First-principles data

Calculations on ZrO2 (polar orthorhombic Pca2₁) doped with La on 6.25% of the cation sublattice and charge-balanced by vacancies on 1.56% of O sites ((001) film, -1% epitaxial strain, one Zr30La2O63 SQS supercell) with r2SCAN+rVV10 yield a mean Born effective charge of La of 4.33 e, a mean Born effective charge of Zr of 5.35 e and a mean Born effective charge of O of -2.69 e.
With r2SCAN+rVV10, we obtain for monoclinic HfO2 (P21/c) alloyed with La and Mo at 6.25% and 3.12% of the metal sites, respectively (fully relaxed, single Hf29La2MoO64 SQS) a mean Born effective charge of La of 4.32 e, a mean Born effective charge of Hf of 5.18 e, a mean Born effective charge of Mo of 6.20 e and a mean Born effective charge of O of -2.58 e.
Calculations on La,F-codoped polar orthorhombic HfO2 (Pca2₁) with La on 3.12% of cation sites and F on 1.56% of anion sites (fully relaxed, single Hf31LaO63F SQS) with r2SCAN+rVV10 yield a mean Born effective charge of La of 4.32 e, a mean Born effective charge of Hf of 5.19 e, a mean Born effective charge of O of -2.60 e and a mean Born effective charge of F of -1.58 e.
Calculations on HfO2 (polar orthorhombic Pca2₁) doped with La on 6.25% of the cation sublattice and charge-balanced by vacancies on 1.56% of O sites ((111) film, -2% epitaxial strain, one Hf30La2O63 SQS supercell) with r2SCAN+rVV10 yield a mean Born effective charge of La of 4.32 e, a mean Born effective charge of Hf of 5.18 e and a mean Born effective charge of O of -2.60 e.
With r2SCAN+rVV10, we obtain for cation-codoped polar orthorhombic ZrO2 containing La (12.5% of cation sites) and Ta (12.5% of cation sites) (fully relaxed, single Zr24La4Ta4O64 SQS) (remark: the polar phase is strongly distorted) a mean Born effective charge of La of 4.30 e, a mean Born effective charge of Zr of 5.41 e, a mean Born effective charge of Ta of 6.24 e and a mean Born effective charge of O of -2.69 e.
Calculations on cation-codoped polar orthorhombic HfO2 containing La (6.25% of cation sites) and Ta (6.25% of cation sites) ((001) film, -2% epitaxial strain, one Hf28La2Ta2O64 SQS supercell) with r2SCAN+rVV10 yield a mean Born effective charge of La of 4.37 e, a mean Born effective charge of Hf of 5.23 e, a mean Born effective charge of Ta of 6.21 e and a mean Born effective charge of O of -2.62 e.
With r2SCAN+rVV10, we obtain for m-ZrO2 (space group P21/c) with substitutional La at 3.12% and Gd at 3.12% of cation sites plus charge-compensating vacancies at 1.56% of O sites (fully relaxed, single Zr30LaGdO63 SQS) a mean Born effective charge of La of 4.36 e, a mean Born effective charge of Zr of 5.28 e, a mean Born effective charge of Gd of 4.01 e and a mean Born effective charge of O of -2.65 e.
With r2SCAN+rVV10, we obtain for ZrO2 in the polar orthorhombic Pca2_1 structure with La replacing 3.12% and Ga replacing 3.12% of the cations, charge-balanced by vacancies on 1.56% of the O sites (fully relaxed, single Zr30LaGaO63 SQS) a mean Born effective charge of La of 4.26 e, a mean Born effective charge of Zr of 5.35 e, a mean Born effective charge of Ga of 3.52 e and a mean Born effective charge of O of -2.67 e.
Calculations on tetragonal (P42/nmc) HfO2 with La on 12.5% of the cation sites and W on 6.25% of the cation sites (stress-free, one quasi-random Hf26La4W2O64 cell) with r2SCAN+rVV10 (remark: the tetragonal cell is distorted, and is tetragonal only on average) yield a mean Born effective charge of La of 4.28 e, a mean Born effective charge of Hf of 5.25 e, a mean Born effective charge of W of 6.59 e and a mean Born effective charge of O of -2.61 e.